## orthorhombic Nb₅Mo₃ (space group Cmmm)
r²SCAN results
dimensionless electron–phonon coupling λel-ph: 0.521
electronic mean free path at T = 300 K: 7.871 nm

## trigonal Mg₂Hg₄Se₅Te (space group P3m1), using the Mg₂Cd₄Se₅Te cell parameters
HISS results
calculated E_gap: 0.4 eV

## cubic CaLiScIn (space group F4̄3m)
optB88-vdW results
C44: 38.65 GPa
Poisson's ratio (Voigt–Reuss–Hill average): 0.237
isotropic aggregate VP: 4.680 km s⁻¹
speed of sound (shear waves, polycrystal): 2.747 km s⁻¹
elastic Debye temperature θD: 312.2 K

## tetragonal BaMgAsCl (space group P4/nmm)
GGA-PBEsol results
me*: 0.33 mₑ

## hexagonal TaGe₂ (tantalum digermanide) (space group P6₄22), using the TaSi₂ cell parameters
optB88-vdW results
remark: doubtful
DOS within ~0.2 eV of EF: 0.349 states/eV per atom

## tetragonal ordered Cd₀.₄Zn₀.₆Te (space group I4̄m2), applied [100]–[001] shear of +3.6%
MACE-MPA-0 (machine-learned potential) results
strain-induced change in total energy: 2.909 meV atom⁻¹
shear component of the stress tensor: 0.799 GPa

## HfNbMo3 (space group R3m)
LAK results
mean atomic volume: 18 A^3/atom

## SnGe6C (space group P3m1), +2.25% uniaxial strain along [0001]
GGA-PBEsol results
calculated E_gap: 0.0 eV

## monoclinic Sc₂Si₂O₇ (scandium disilicate) (space group P2₁/c)
HSE06+BSE results
binding energy of the first direct exciton: 1.234 eV
excitation energy of the lowest-lying bright excitonic state: 5.624 eV
refractive index at 589 nm including excitonic effects: 1.888
lab value: Sc2Si2O7 (thortveitite, C2/m): refractive index 1.809 (single crystal, at 589 nm, greatest principal value)

## cubic TaRu₂Ge (space group Fm3̄m)
LDA results
calculated E_gap: 0.0 eV

## rhombohedral ordered In₀.₇₅Al₀.₂₅As₀.₇₅P₀.₂₅ (space group R3m)
HSE results
formation enthalpy: -0.4 eV atom⁻¹

## monoclinic SnCl₃ (space group C2/m), at p = 4 GPa
PBEsol+D3 results
remark: doubtful: the cells may differ in a second way, such as a distortion that only some of them made, so their differences needn't come from the stated change
lowest q = 0 optical phonon frequency ν_opt (minus sign if imaginary): -27.71 1/cm

## trigonal WMo₂Se₂Te₄ (space group P3m1), +2% biaxial (0001) strain at constant perpendicular cell length
HISS results
calculated direct band gap: 0.605 eV

## NiAs-type MgTe (space group P63/mmc), +1.5% biaxial strain in the (11-20) plane
r²SCAN results
remark: without LO-TO splitting
ω_max(Γ): 300 1/cm

## rhombohedral ordered Cd₀.₇₅Mg₀.₂₅S₀.₂₅Te₀.₇₅ (space group R3m)
PET-OMAD-S (machine-learned potential) results
formation enthalpy: -0.5 eV atom⁻¹

## orthorhombic YPd (space group Cmcm)
MEAM (force field) results
mean atomic volume: 22 A^3/atom

## tetragonal SrCdZnSi₂ (space group I4̄m2)
OFR2 results
mean atomic volume: 20 A^3/atom

## NiAl5 (space group C2/m)
LDA results
DOS within ~0.2 eV of EF: 0.384 states/eV per atom

## BiSbSTeSe (space group Cm)
LDA results
remark: doubtful: it includes the strain energy of another functional's geometry
excess enthalpy over a mechanical mixture of C2/m BiSbSTe₂ and C2/m BiSbSSe₂: 5.624 meV atom⁻¹

## trigonal Sr₃S₂Se (space group P3̄m1)
GGA-PBEsol results
directionally averaged long-wavelength refractive index: 2.245
double refraction (ne − no): -0.004

## Zn2Hg2SeTe3 (space group Pmm2)
LDA results
elastic Debye temperature θD: 178.9 K

## monoclinic BeZnCdS₂Se (space group P2₁)
SG4 results
relative permittivity εr (electronic contribution, averaged over directions): 6.365
directionally averaged long-wavelength refractive index: 2.523

## monoclinic HfTaPd₁₀ (space group C2/m)
r²SCAN+SOC results
DOS within ~0.4 eV of EF: 0.461 states/eV per atom
excess enthalpy over a mechanical mixture of Cmmm TaPd₅ and Cmmm HfPd₅: -2.077 meV atom⁻¹

## VW2Mo5 (space group I4/mmm)
GGA-PBEsol results
DOS within ~0.2 eV of EF: 0.512 states/eV per atom
G_VRH: 125.5 GPa
E_Hill: 327.6 GPa
C11: 444.5 GPa
C12: 224.3 GPa
C13: 175.5 GPa

## tetragonal CoNiCu (space group I4mm)
GGA-PBEsol results
C12: 84.88 GPa
C13: 170.5 GPa
C33: 275.0 GPa
C44: 134.1 GPa
maximum local spin moment: 1.671 μB
Poisson's ratio (Voigt–Reuss–Hill average): 0.301

## tetragonal Ag₂CdSiSe₄ (space group I4̄2m), ε_[001] = -0.5%, uniaxial
GGA-PBEsol results
strain-induced change in total energy: 0.057 meV atom⁻¹
uniaxial stress (+ tensile, − compressive): -0.144 GPa

## monoclinic BaZnH₂O₂At₂ (space group Cm)
DSH results
calculated direct band gap: 4.374 eV

## WAlS4 (space group Cmmm), +1.8% shear strain between [100] and [001]
r²SCAN results
DOS within ~0.2 eV of EF: 0.569 states/eV per atom
strain-induced change in total energy: 1.319 meV atom⁻¹
shear component of the stress tensor: 1.230 GPa

## rhombohedral PbGe₉ (space group R3m)
HSE results
formation enthalpy: 0.1 eV atom⁻¹

## monoclinic CaPb₂SnTe₄ (space group P2/m)
HSE results
calculated E_gap: 0.9 eV

## hexagonal MgHf₂C (space group P6₃/mmc)
GGA-PBEsol results
formation enthalpy: -0.5 eV atom⁻¹

## orthorhombic CoSnPb (space group Ima2)
r²SCAN results
mean atomic volume: 19 A^3/atom